{"formula": "MgZnO2", "sg": "Pmc21", "case": "Bi on Mg's site, an ordered alloy", "xc": "DFT-r2SCAN", "Q_Bader(Bi), q = +1 [e]": 1.83}